Calculated properties

1. Cu<sub>2</sub>AgAu<sub>2</sub>Zn<sub>2</sub> (C2/m, #12): r²SCAN Au-site V<sub>zz</sub> -0.93 ×10²¹ V/m², Au-site field-gradient asymmetry parameter 0.73, size of the Au NMR quadrupolar coupling C<sub>Q</sub> 12.4 MHz, maximum gold nuclear quadrupole resonance (NQR) frequency 6.71 MHz